| Formula | Symmetry | Case | measured | Method | Result |
|---|---|---|---|---|---|
| trigonal Mg2SiO4 | P-3m1 | -1% uniaxial deformation along [0001] | - | PBEsol | lowest optical phonon frequency at Γ (imaginary shown as negative) 147.8 cm⁻¹ |
| ferroelectric LiTaO3 | R3c | +2.4% biaxial strain in the (0001) plane | - | r²SCAN | lowest optical phonon frequency at Γ (imaginary shown as negative) 134.1 cm⁻¹ |
| zinc-blende HgSe | - | -1.2% (001) biaxial strain | - | PET-OMat-S (machine-learned potential) | lowest optical phonon frequency at Γ (imaginary shown as negative) 114.9 cm⁻¹ |
| tetragonal Li2PdI6 | I4/mmm | - | - | PBE | lowest optical phonon frequency at Γ (imaginary shown as negative) -176.7 cm⁻¹ |
| monoclinic PtNi5 | P2/m | - | - | MACE-MPA-0 (machine-learned potential) | lowest optical phonon frequency at Γ (imaginary shown as negative) 94.60 cm⁻¹ |
| HfO2 | P42/nmc | +1% uniaxial strain along [001] | unstrained HfO2 (phase not stated): electronic permittivity = 4 (refractive index squared) | PBE | lowest optical phonon frequency at Γ (imaginary shown as negative) 30.90 cm⁻¹; ⟨ε∞⟩ 5.003 |
| rhombohedral Al2PSb | R3m | -0.5% (10-10) biaxial strain | - | PBEsol | lowest optical phonon frequency at Γ (imaginary shown as negative) 67.31 cm⁻¹ |
| orthorhombic IrAg | Cmmm | - | - | PBEsol | lowest optical phonon frequency at Γ (imaginary shown as negative) -34.54 cm⁻¹ |